DFT results

We ran r2SCAN on a (010) slab of Ti₂Mo₂CN (Imm2) (4.2 Å film) and found that its surface energy is 2.00 J/m².

We ran r2SCAN+SOC on a neutral Nbᵢ center in AlNbCN (P3m1) (36-atom cell) and found that its density of states within about 0.4 eV of the Fermi level is 0.241 states/eV per atom.

When a (11-20) slab of Be₆NiZn (R-3m) (5.5 Å film) is calculated with HSE06, the density of states within about 0.2 eV of the Fermi level is 0.288 states/eV per atom.

We ran HSE06 on Ba3YHf2O9 (P-3m1) (remark: doubtful: a missing or small moment may come from starting with too little spin, or none) and found that its density of states within about 0.4 eV of the Fermi level is 0.519 states/eV per atom.